Simulation summary

trigonal Cl1 Pt2 S5 Se2 Ta2 (P3m1), far configuration
functional: SevenNet-l3i5 (machine-learned potential)
remark: doubtful: it includes the strain energy of another functional's geometry
binding energy Eb of the defect pair (negative for attraction): -0.187 eV

triclinic Cl1 O8 Y6 (P1), dopants close together
functional: DFT (r2SCAN)
binding energy Eb of the defect pair (negative for attraction): 0.061 eV

rhombohedral As1 Sn3 Te7 Zr1 (R-3m), middle pair
functional: DFT-PBEsol
remark: doubtful
binding energy Eb of the defect pair (negative for attraction): -0.097 eV

triclinic Cu1 Li5 Nb2 S8 (P1), dopants close together
functional: DFT (LDA)
remark: doubtful: it includes the strain energy of another functional's geometry
binding energy Eb of the defect pair (negative for attraction): 0.001 eV

triclinic Mo2 N15 Ti10 Zr3 (P1), dopants close together
functional: DFT-PBEsol
remark: doubtful: the reference from which the result counts may be unsound
binding energy Eb of the defect pair (negative for attraction): 0.095 eV

triclinic Bi2 Cl1 O7 V2 (P1), far configuration
functional: DFT (r2SCAN)
remark: doubtful
binding energy Eb of the defect pair (negative for attraction): -0.404 eV

monoclinic As10 Ga15 Ge2 Sb3 (Cm), dopants close together
functional: DFT-PBE
remark: doubtful: it includes the strain energy of another functional's geometry
binding energy Eb of the defect pair (negative for attraction): 0.063 eV

triclinic Hg6 I1 S5 (P1), dopants close together
functional: DFT-PBE
remark: doubtful
binding energy Eb of the defect pair (negative for attraction): -1.478 eV

triclinic Ag2 Cd3 Hg10 Te15 (P1), far configuration
functional: AM05
remark: doubtful: it includes the strain energy of another functional's geometry
binding energy Eb of the defect pair (negative for attraction): 0.059 eV

Mg3Ni18Pt2B6 (Immm), close pair
functional: DFT-PBEsol
binding energy Eb of the defect pair (negative for attraction): 0.246 eV

triclinic Ga1 N8 Si5 (P-1), far configuration
functional: DFT-PBE
binding energy Eb of the defect pair (negative for attraction): -0.194 eV

triclinic Al6 C1 In3 N8 (P1), far configuration
functional: r²SCAN+D4
remark: doubtful: it includes the strain energy of another functional's geometry
binding energy Eb of the defect pair (negative for attraction): -0.066 eV

Zn9Te8Cl (R3m), far pair
functional: DFT (r2SCAN)
remark: doubtful
binding energy Eb of the defect pair (negative for attraction): 0.097 eV

monoclinic Pt4 S2 Sb1 Se5 (Pm), middle pair
functional: DFT-PBE
remark: doubtful: it includes the strain energy of another functional's geometry
binding energy Eb of the defect pair (negative for attraction): 0.048 eV

monoclinic Ge9 P2 Si25 (Cm), dopants close together
functional: MACE-MPA-0 (machine-learned potential)
binding energy Eb of the defect pair (negative for attraction): 0.279 eV

monoclinic Ag2 Mg1 Na5 O4 (C2), dopants close together
functional: DFT-PBEsol
remark: doubtful: the reference from which the result counts may be unsound
binding energy Eb of the defect pair (negative for attraction): -0.106 eV

triclinic Co1 Ge4 Ru7 Si4 (P1), far configuration
functional: DFT-PBE
remark: doubtful: the reference from which the result counts may be unsound
binding energy Eb of the defect pair (negative for attraction): -0.044 eV

monoclinic Hg9 P2 S16 Zn9 (Cm), far configuration
functional: CHGNet 0.3.0+D3(BJ) (machine-learned potential)
binding energy Eb of the defect pair (negative for attraction): 0.102 eV

monoclinic C1 Ga2 N7 Sc6 (Cm), far configuration
functional: PET-OMat-S (machine-learned potential)
binding energy Eb of the defect pair (negative for attraction): 0.855 eV

trigonal Ga6 In2 Sb1 Se5 Te2 (P3m1), middle pair
functional: PBE+D3(BJ)
binding energy Eb of the defect pair (negative for attraction): 0.467 eV

triclinic F1 O9 Sc2 Si2 Y2 (P1), middle pair
functional: DFT (r2SCAN)
remark: doubtful: it includes the strain energy of another functional's geometry
binding energy Eb of the defect pair (negative for attraction): 0.325 eV

monoclinic Ga7 In1 Sb8 (Cm), dopants close together
functional: MACE-MPA-0+D3(BJ) (machine-learned potential)
binding energy Eb of the defect pair (negative for attraction): -0.016 eV

triclinic B2 Si13 Sn15 (P1), far configuration
functional: DFT (r2SCAN)
remark: doubtful
binding energy Eb of the defect pair (negative for attraction): 0.010 eV

In8O11N (P1), far pair
functional: SevenNet-0+D3(BJ) (machine-learned potential)
remark: doubtful: the cells may differ in a second way, such as a distortion that only some of them made, so their differences needn't come from the stated change
binding energy Eb of the defect pair (negative for attraction): 0.480 eV

rhombohedral C27 In2 Si25 (R3m), far configuration
functional: DFT-PBEsol
remark: doubtful
binding energy Eb of the defect pair (negative for attraction): -0.349 eV

Hf12As2S19Se3 (P1), close pair
functional: r²SCAN+rVV10
remark: doubtful: it includes the strain energy of another functional's geometry
binding energy Eb of the defect pair (negative for attraction): -1.127 eV

InGa7As7Se (P1), middle pair
functional: DFT-PBEsol
binding energy Eb of the defect pair (negative for attraction): 0.166 eV

triclinic Cd1 Cl1 Mg1 O5 Zn4 (P1), far configuration
functional: DFT-PBEsol
remark: doubtful
binding energy Eb of the defect pair (negative for attraction): 0.147 eV

monoclinic B4 Ga2 Ge1 P5 (Cm), dopants close together
functional: MACE-MPA-0 (machine-learned potential)
binding energy Eb of the defect pair (negative for attraction): 0.247 eV

monoclinic As1 Mo4 S2 Te5 (Cm), middle pair
functional: rVV10
remark: doubtful
binding energy Eb of the defect pair (negative for attraction): 0.344 eV

AgCu7PbN3 (Cm), far pair
functional: DFT-PBEsol
remark: doubtful: the cells may differ in a second way, such as a distortion that only some of them made, so their differences needn't come from the stated change
binding energy Eb of the defect pair (negative for attraction): -0.643 eV

Sr3Mg5AlSb6 (C2/m), far pair
functional: DFT-PBEsol
remark: doubtful
binding energy Eb of the defect pair (negative for attraction): -0.025 eV